Q: What does hybrid DFT (HSE06) give for lanthanum substituting for aluminum near the interface of amorphous Al2O3 on amorphous InGa3Zn2O8 (0.4 Å into the amorphous InGa3Zn2O8 from interface 1, at a site bonded to 5 O) (remark: one site in one model; a metastable level; the glass itself may hold the carrier; not converged with the cell's size)?
A: The +1/0 trap level above the valence band edge of amorphous InGa3Zn2O8 is 0.81 eV, the E_c − E(+1/0), amorphous InGa3Zn2O8 is 2.05 eV, the +1/0 trap level above the valence band edge of amorphous Al2O3 is 0.55 eV and the E_c − E(+1/0), amorphous Al2O3 is 4.89 eV.

Task: estimate the DFT (r2SCAN) result for zinc substituting for hafnium near the interface of amorphous HfO2 on amorphous InGa3Zn2O8 (0.9 Å into the amorphous HfO2 from interface 2, at a site bonded to 6 O) (remark: one site in one model; one charge is only metastable; the glass itself may hold the carrier; includes a wider rearrangement of the stack; involves a charge at which the stack's own anions bond to each other; not converged with the cell's size; the same calculation in HSE06 missed its lab check).
Answer: +2/0 trap level above the valence band edge of amorphous InGa3Zn2O8 -0.27 eV and +1/0 trap level above the valence band edge of amorphous InGa3Zn2O8 -0.62 eV